Calculated properties

Compound & Case & Theory & Remark & d(Cl–Si) at the transition state for the bond being cleaved [Å] & TS imaginary mode frequency with a frozen slab (absolute value) [1/cm] & q_Bader(ads) at the TS [e] & Zero-point vibrational energy correction to the forward reaction barrier [eV] \\
\hline
SiHCl3* → SiHCl2* + Cl* reaction on CO-precovered (6.2 CO/nm²) RuSi(110) of CsCl type with Ru/Si termination & 0.97 nm² cell & rev-vdW-DF2 & DFT didn't follow the whole path & 2.23 & 69 & -0.19 & -0.02 \\